## rutile TiO2–SnO2 with (100) superlattice ordering, 7/1 stacking of cation planes, stress-free, space group P2, ideal rutile axes, single domain, 0 K, fixed strain
PBEsol results
remark: the same calculation in r2SCAN+rVV10 missed its lab check; the rutile cell can't hold a distortion that may lower it; functionals disagree on whether it's polar; the cell is polar, so this may be a frozen ferroelectric's response; undoped rutile TiO2 comes out much too soft
out-of-plane ε_r between E = ±1 MV/cm: 74.4
out-of-plane ΔP at E = 1 MV/cm: 6.50 μC/cm2
stored energy density at an out-of-plane field of 1 MV/cm: 3.24 J/cm³